Interstitial zinc (Zn<sub>i</sub>) in ordered AlSb<sub>0.75</sub>As<sub>0.25</sub> (P-43m) (chemically ordered alloy) was studied in r2SCAN+rVV10 (remark: the spin is unsure; a lower state may be missing), where its unpaired electrons (charge +2) equals 0.0, its unpaired electrons (charge +1) equals 1, its unpaired electrons (charge 0) equals 0.0 and its local moment on the Zn atom (charge +1, in its PAW sphere) equals 0.20 μB.